Simulation summary

Q: What does r²SCAN give for cleavage through a sheet of Te on Ru sites in the (0001) plane of Ru in P63/mmc (3.95 Te per nm² or 1 per 4 primitive cells of the plane, neutral cell, cut between atomic planes 2.13 Å apart, with Te on the relaxed surface after cleaving)?
A: The Bader charge of Te is -0.01 e, the shortest Te-Ru distance is 2.651 Å and the height of Te above the outermost host atom is 1.06 Å.